Simulation summary

LaNi₂Pt₂Ga₆ (Amm2) was studied in OFR2 (remark: doubtful), where its mixing energy relative to LaPt₄Ga₆ and LaNi₄Ga₆ in the P6̄m2 structure equals -2.693 meV/atom.